First-principles data

Q: What does r2SCAN give for a titanium dopant on a hafnium site in hafnium oxide (HfO2) (Pca2_1, orthorhombic) (spin state with total moment 1 μB for defect charge +1 and 0 μB for defect charge 0) (remark: the same atoms are lower as another defect; one charge would lose its carrier to a band; such energies were too low in their lab check)?
A: The E_em for electron capture at q = +1 (vertical, if radiative) is 3.94 eV and the vertical hole photoionization energy of the defect in charge state +1 is 0.99 eV.